PdCuNa2K2S4 in Cm, No. 8 | DFT (r2SCAN) | formation energy -1.0 eV per atom